Calculated properties

SnGaPd (space group F-43m) was studied in LDA, where its DOS near EF (about ±0.2 eV) equals 0.347 states/eV per atom and its Fermi velocity averaged over the Fermi surface equals 10.64 10⁵ m/s. Within revTPSS, NiRh3Mg4 (space group R-3m) is found to have a DOS near EF (about ±0.2 eV) of 0.485 states/eV per atom. GaRuTi (space group P-62m) was studied in r2SCAN+SOC, where its DOS near EF (about ±0.2 eV) equals 0.302 states/eV per atom. Within TM, Cu3Hf2Sc (space group P4/mmm) (remark: doubtful: the cell isn't fully relaxed) is found to have a DOS near EF (about ±0.2 eV) of 1.219 states/eV per atom. AuMoZr2 (space group P4/mmm) (shear strain of +2.25% between the [100] and [001] directions) was studied in r²SCAN, where its DOS near EF (about ±0.2 eV) equals 0.736 states/eV per atom, its Fermi velocity averaged over the Fermi surface equals 4.093 10⁵ m/s, its E_strain equals 0.717 meV/atom and its shearing stress (τ) equals 0.657 GPa. Within OFR2, IrRuY (space group Imma) (biaxial ε∥ = -3%, (001) plane) is found to have a DOS near EF (about ±0.2 eV) of 0.921 states/eV per atom. AgPtSr6 (space group Amm2) was studied in AM05, where its DOS near EF (about ±0.2 eV) equals 0.819 states/eV per atom. Within PBEsol, CoW2 (space group Fmmm) is found to have a DOS near EF (about ±0.2 eV) of 0.571 states/eV per atom, a Fermi velocity averaged over the Fermi surface of 4.637 10⁵ m/s, a Hill shear modulus of 99.12 GPa, an isotropic Young's modulus in the Voigt–Reuss–Hill (VRH) scheme of 268.7 GPa, a ν_VRH of 0.355 and a longitudinal sound speed in the polycrystalline material of 5.078 km/s. C49 titanium disilicide (space group Cmcm) was studied in HSE12s+SOC, where its DOS near EF (about ±0.2 eV) equals 0.197 states/eV per atom. Within PBEsol, TiMoRu6 (space group P4/mmm) is found to have a DOS near EF (about ±0.2 eV) of 1.177 states/eV per atom, a Hill shear modulus of 145.0 GPa, an isotropic Young's modulus in the Voigt–Reuss–Hill (VRH) scheme of 374.4 GPa, an elastic stiffness coefficient c11 of 434.1 GPa, an elastic stiffness coefficient c12 of 227.3 GPa and an elastic stiffness coefficient c13 of 234.1 GPa. ε-titanium monoxide (biaxial ε∥ = -2.4%, (10-10) plane) was studied in rSCAN, where its DOS near EF (about ±0.2 eV) equals 0.112 states/eV per atom. InAg3 (space group P-6m2) (same cell size and shape as Ag3Al) was studied in LDA, where its DOS near EF (about ±0.2 eV) equals 0.202 states/eV per atom and its Fermi velocity averaged over the Fermi surface equals 11.73 10⁵ m/s.